gas-phase reaction SbCl3(NHMe2) → SbCl3 + HNMe2 by a collision-limit estimate on PBE0-D3(BJ) (remark: not checked against measurements) -> log10 of an upper bound on the high-pressure rate constant in s⁻¹ at 200 °C 11.5, log10 of an upper bound on the high-pressure rate constant in s⁻¹ at 300 °C 12.7